Formula	Symmetry	Case	Functional	Remark	Isotropic ²⁷Al HFCC [MHz]	²⁷Al anisotropic hyperfine constant b (A∥ = a + 2b) [MHz]
polar orthorhombic hafnium oxide	Pca21	pair made of Al incorporated on the Hf sublattice and Al incorporated on the Hf sublattice, charge -1, spin 1/2, about C1 symmetry, nucleus: Al with 6 O at 1.86 to 2.03 Å, part of the defect, 1.86 Å from the atom with the most spin	DD-PBE0 on HSE06 geometries	this charge is never the stable one; the electron may be partly the host's own; the isotropic part lacks core polarization	-30.2	1.29